With LDA, we obtain for Cd substituting for In in UNi4In (F-43m) (1 in 4) a largest spin moment on one atom of 0.000 μB. With HSEsol, we obtain for a 2D sheet of Sn$_{2}$HfSiO$_{6}$ (R3, no. 146) (4 layers) a computed band gap of 2.72 eV. With r2SCAN+D3(BJ)-ATM, we obtain for a bromine atom occupying a phosphorus lattice site in MoP (P3m1, no. 156) (1 in 18) a substitution energy of 3.72 eV. Calculations on a neutral interstitial copper atom in B$_{6}$P$_{5}$Sb (Cm, no. 8) (48-atom cell, from the pure elements) with optB88-vdW (remark: doubtful: it includes the strain energy of another functional's geometry) yield a defect formation energy of 4.44 eV. With BEEF-vdW, we obtain for FeCoPt$_{2}$ (I4/mmm, no. 139) a net moment of 1.38 μB per atom. With GAM, we obtain for a silver atom occupying a tantalum lattice site in TaS$_{2}$ (R-3m, no. 166) (1 in 8) (remark: doubtful: it includes the strain energy of another functional's geometry) a substitution energy of 3.40 eV. With PET-MAD-S 1.6 (machine-learned potential), we obtain for SrAu$_{2}$SnS$_{4}$ (I222, no. 23) an elastic Debye temperature of 114.1 K. With LDA, we obtain for A15 Nb$_{3}$Ge a density of states within about 0.4 eV of the Fermi level of 1.093 states/eV per atom. With r²SCAN, we obtain for a neutral missing magnesium atom in Ca$_{2}$Mg$_{3}$Zn (P6$_{3}$/mmc, no. 194) (36-atom cell) a mean outward shift of the defect site's first shell of neighbours of 0.010 Å and a largest shift of a host atom of 0.156 Å. Calculations on a vanadium atom occupying an aluminum lattice site in chalcopyrite AgAlS$_{2}$ (1 in 8) with LDA (remark: doubtful: it includes the strain energy of another functional's geometry) yield a substitution energy of 1.68 eV. Calculations on Si substituting for S in SO3 (P21/c) (1 in 8) with r2SCAN-L yield a net spin moment of the cell of 2 μB and a largest spin moment on one atom of 0.749 μB. With optB88-vdW, we obtain for the (11-20) surface of LaPtPdIn (P-6m2) (6.9 Å film) a work function of 3.71 eV. With PBEsol, we obtain for Nb$_{8}$Ta$_{3}$AlMo$_{4}$ (Pm-3m, no. 221) a volume of 16.8 Å³ per atom. Calculations on a neutral phosphorus antisite on the indium site (site 2 of 3) in InAlPSb (Pmm2, no. 25) (24-atom cell, from the pure elements) with MACE-MPA-0 (machine-learned potential) yield a defect formation energy of 1.36 eV. Calculations on a (100) slab of Cu$_{8}$Al$_{3}$ (C2/m, no. 12) (4.0 Å film) with HSE06 (remark: doubtful) yield a density of states within about 0.2 eV of the Fermi level of 0.319 states/eV per atom. Calculations on LuFe$_{4}$Al$_{8}$ (I4/mmm, no. 139) with PBEsol+DMFT yield a largest lasting moment of a d shell in the paramagnet of 0.923 μB and a largest instantaneous moment of a d shell of 1.884 μB.